Simulation summary

bare monoclinic-phase HfO₂ (1̄11) substrate, C atom (bonded to O and Mo, and to O of the surface) of intact adsorbed Mo(CO)6, adsorption density 0.76 nm⁻² by r²SCAN ΔSCF on r²SCAN+rVV10 geometries (remark: its lab check passed, but had no case like this; less sure, as electrons probably drifted into a level that the hole pulls down) → core-level C 1s binding energy (from the vacuum level of the adsorbate-free surface, calibrated to one measured line) 292.08 eV
a (110) superlattice of rutile TiO2 and SiO2, 1 and 1 cation planes in turn, stress-free, space group Pmm2, the ideal rutile cell's axes a ≤ b by DFT-LDA (remark: not checked against measurements; undoped rutile TiO2 comes out much too soft) → mean polar displacement of Ti along a 0.000 Å, mean polar displacement of Ti along b 0.000 Å, mean polar displacement of Ti along c 0.053 Å
ZnO:Nb (P63mc, [Nb] = 1.2×10²¹ cm⁻³, 2.78% of Zn sites), periodic array of neutral dopants, at the undoped r2SCAN lattice, site symmetry m, no spin-orbit coupling by TASK on r²SCAN geometries (remark: not checked against measurements; another form is close in energy, and other methods may prefer it) → magnetic moment per dopant 2.05 μB, magnetic moment on Nb 1.56 μB, magnetic moment on Nb's neighbors 0.00 μB
CH₂CH(CH)O(ads) → CHCH(CH)O(ads) + H(ads) on the Ir(211) surface by r²SCAN+rVV10//rev-vdW-DF2 (remark: not checked against measurements) → reaction energy (each species adsorbed separately) -0.46 eV
non-crystalline In–Ga–Zn oxide with [In]:[Ga]:[Zn] = 4:1:1, O atom (bonded to 3 In; to 4 In without the defect; 3.24 Å from the defect) at an O vacancy holding one H (charge -1; as H on metal; the missing O was bonded to 2 In and 1 Ga; nearest metals In at 1.7 Å, In at 1.8 Å, In at 2.1 Å, In at 3.0 Å and In at 3.6 Å) by HSE06 on r²SCAN geometries (remark: such values missed their lab check; a learned potential made the glass; it may ionize in a larger cell; metals trap two of the electrons, and in HSE06 such forms are almost never as stable as charge +1) → quadrupole coupling C_Q of ¹⁷O 4.68 MHz
NiSi2, (221) surface, fluorite structure, unreconstructed, terrace ending in a whole Si-Ni-Si layer, vicinal to (111), second lowest-energy edge termination in PBEsol at midway chemical potentials, whose least coordinated atom is Ni with 4 neighbours, with 1 fewer Si atom per period than the crystal and its terraces would have by r²SCAN+rVV10 on rescaled PBEsol geometries (remark: not checked against measurements) → work function 4.8 eV
vacant Lu site on the Al–Lu-terminated (100) surface of Al₃Lu in the cubic L12 phase, lowest-energy termination, no surface reconstruction by r²SCAN (remark: not checked against measurements; uses lower magnetic states in which it wasn't relaxed; an unusually large prefactor, for which the harmonic approximation is untested) → Vineyard attempt frequency 1800 THz
[Ti(OH)₄(H₂O)₂](aq) + C₆H₆O ⇌ [Ti(C₆H₅O)(OH)₃(H₂O)](aq) + 2 H₂O, ligand, in any protonation state: phenolate by ωB97M-V/C-PCM//B3LYP-D4 with no outer waters (remark: not checked against measurements, and ωB97M-V/SMD's mean absolute error on binding constants is 8.1 log units) → log10 of the equilibrium constant at 25 °C 1.5